Rh(111)/SrO-terminated cubic perovskite-type SrTiO$_3$(001) interface
functional: r2SCAN+rVV10
equilibrium interface separation d$_{eq}$: 2.45 angstrom

YBO$_3$(100)/PbS(100)
functional: r2SCAN+rVV10 with HSE06 band edges
valence band offset ΔE$_v$ (positive if lower in the substrate): -2.90 eV
conduction band offset ΔE$_c$ (positive if lower in the substrate): 3.77 eV

vertical BiOCl/PtSe$_2$ heterostructure of monolayers
functional: r2SCAN+rVV10 with HSE06 band edges
conduction band offset ΔE$_c$ (positive if lower in the bottom layer): -0.564 eV

cubic CdSe(110) deposited on CaSe(100)
functional: r2SCAN+rVV10
work of separation per unit area: 0.574 J m⁻²
minimum atom–atom distance between film and substrate: 2.82 angstrom
dipole-induced potential shift at the interface: 1.42 eV

Fm-3m Al(111) on Fm-3m K2SiF6(111)
functional: r2SCAN+rVV10
remark: this method failed a lab check: work of separation
work of separation per unit area: 0.225 J m⁻²

Mg(0001) on Nb2C(01−12) (anti-CdI2 structure)
functional: r2SCAN+rVV10
interface separation energy: 2.46 J m⁻²
work of adhesion (lesser of the work of separation and twice the metal surface energy): 1.33 J m⁻²
equilibrium wetting angle θ$_{eq}$: 0 degrees
equilibrium interface separation d$_{eq}$: 1.83 angstrom

Au(111)/fluorite-type CdF$_2$(111) interface
functional: r2SCAN+rVV10 with HSE06 band edges
barrier height Φ$_{Bn}$: 1.18 eV

Zn(0001)/rock salt-type TiN(001) interface
functional: r2SCAN+rVV10
interface separation energy: 1.19 J m⁻²
work of adhesion (lesser of the work of separation and twice the metal surface energy): 1.15 J m⁻²
equilibrium wetting angle θ$_{eq}$: 0 degrees
equilibrium interface separation d$_{eq}$: 2.66 angstrom

hexagonal Mn3Ge (P63/mmc), (10-10) surface
functional: r2SCAN
surface energy: 1.14 J m⁻²

AuSn$_4$(001) deposited on AlSb(110)
functional: r2SCAN+rVV10
minimum atom–atom distance between film and substrate: 2.53 angstrom
dipole-induced potential shift at the interface: -0.251 eV

I41/a SrZnF4(001) on F-43m GaAs(110), fit 2
functional: r2SCAN+rVV10
work of separation per unit area: 0.742 J m⁻²
minimum atom–atom distance between film and substrate: 1.94 angstrom
dipole-induced potential shift at the interface: -0.367 eV

tetragonal GeO$_2$(110) deposited on CsS(011)
functional: r2SCAN+rVV10
work of separation per unit area: 0.359 J m⁻²
minimum atom–atom distance between film and substrate: 2.96 angstrom
dipole-induced potential shift at the interface: 2.61 eV